DFT results

H_i in low-density a-InGaZnO4 (ρ = 5.53 g/cm³), Δμ = 0 relative to ½H2, EF = CBM, sample 4 with 168 atoms / HSE06 (relaxed in HSE06) (remark: a learned potential made the glass; the activation energy is too high, to judge by measurements; corrected for the glass's own relaxation) / lowest formation energy plus long-range migration barrier (charge +1) 0.35 eV
an O vacancy in amorphous Ga-Zn oxide (Ga:Zn = 2:1), 168-atom sample no. 2, Fermi level at the conduction band minimum, against ½O2 / HISS (remark: a learned potential made the glass; not checked against measurements) / lowest formation energy plus long-range migration barrier (charge +2) 6.40 eV
a-In-Sn-Zn-O (In:Sn:Zn = 3:1:2) containing an H_i defect, Δμ = 0 relative to ½H2, EF = CBM, sample 1 with 145 atoms / HSE06 (relaxed in HSE06) (remark: a learned potential made the glass; the activation energy is too high, to judge by measurements) / lowest formation energy plus long-range migration barrier (charge +1) -0.06 eV
V_O in amorphous In-Ga-Zn-O (In:Ga:Zn = 1:3:2 at. ratio), Δμ = 0 relative to ½O2, EF = CBM, sample 5 with 168 atoms / HSE06 (relaxed in HSE06) (remark: a learned potential made the glass; not checked against measurements) / lowest formation energy plus long-range migration barrier (charge +2) 4.56 eV
an O vacancy in amorphous In-Ga-Zn oxide (In:Ga:Zn = 2:3:1), 174-atom sample no. 3, Fermi level at the conduction band minimum, against ½O2 / HISS (remark: a learned potential made the glass; not checked against measurements) / lowest formation energy plus long-range migration barrier (charge +2) 4.78 eV
interstitial H in amorphous In-W oxide (In:W = 14:1), 156-atom sample no. 1, Fermi level at the conduction band minimum, against ½H2 / HSE06 hybrid DFT (remark: a learned potential made the glass; the activation energy is too high, to judge by measurements) / lowest formation energy plus long-range migration barrier (charge +1) -0.04 eV
H_i in a-In-Zn-O (In:Zn = 1:2), Δμ = 0 relative to ½H2, EF = CBM, sample 6 with 156 atoms / DD-PBE0 (remark: a learned potential made the glass; the activation energy is too high, to judge by measurements) / lowest formation energy plus long-range migration barrier (charge +1) 0.49 eV
V_O in amorphous In-Ga-Zn-O (In:Ga:Zn = 4:2:3 at. ratio), Δμ = 0 relative to ½O2, EF = CBM, sample 5 with 168 atoms / DD-PBE0 (remark: a learned potential made the glass; not checked against measurements) / lowest formation energy plus long-range migration barrier (charge +2) 4.28 eV